Computed values

- V_O defect in amorphous In-Ga-Zn oxide, In/Ga/Zn = 2/1/1, 171-atom cell, configuration 3: DD-PBE0 (remark: a learned potential made the glass; not checked against measurements) percolation barrier for migration, referenced to the deepest site, charge +2 1.33 eV
- hydroxylated α-Al2O3(0001) termination with 15.3 μ-OH/nm², surface Al atom (bonded to 5 O, and to F of the adsorbate; 0.9 Å below the adsorbate-free surface's top heavy atom) beside reacted PF5 (split into F4HOP (with OH from the slab, with no bond to the surface) and F (on Al)), adsorbate coverage of 0.73 per nm²: r2SCAN on r2SCAN+rVV10 geometries (remark: other products may be lower) Bader effective charge of aluminum in the ground state 2.51 e, atoms-in-molecules (AIM) charge on Al with the core vacancy present and its charge counted 3.02 e
- a Si dangling bond (backed by three C) with added F near the interface of SiO2 on 4H-SiC(11-20), 0.8 Å into the 4H-SiC from interface 1: HSE (remark: one site in one model) total spin magnetisation in charge state +2 0.00 μB, nearest-neighbour distance of the F atom (F–Si), q = +2 1.574 Å, IAO partial charge on F (charge state +2) -0.50 e
- isolated neutral Re–Pt atom pair, putative electronic ground state: scalar-relativistic r2SCAN energy of the next electron configuration found above the lowest at 0.45 Å separation 0.15 eV, energy of the next electron configuration found above the lowest at 0.6 Å separation 0.62 eV, energy of the next electron configuration found above the lowest at 0.7 Å separation 0.29 eV, energy of the next electron configuration found above the lowest at 0.8 Å separation 0.76 eV, energy of the next electron configuration found above the lowest at 0.9 Å separation 0.80 eV, energy of the next electron configuration found above the lowest at 1 Å separation 0.59 eV